Calculations on NiCoS2 (space group P-4m2) with LDA yield a near-Fermi-level density of states (DOS, window half-width ≈ 0.4 eV) of 1.052 states/eV per atom and a largest local magnetic moment (spin contribution) of 0.000 μB.

With HSE06, we obtain for orthorhombic In₃Al₂P₃As₂ (space group Imm2, #44) (-1% (001) biaxial strain) a computed E_gap of 1.61 eV.

With PBEsol, we obtain for monoclinic CaAlInO₄ (space group P2₁/m, #11) an electron effective mass of 0.35 mₑ.

Calculations on trigonal In₅GaSe₃S₃ (space group P3m1, #156) ((0001)-plane biaxial strain: +2.25%, cell clamped out of plane) with LDA yield an E_strain of 8.505 meV/atom and an average in-plane normal stress (+ tensile, − compressive) of 2.221 GPa.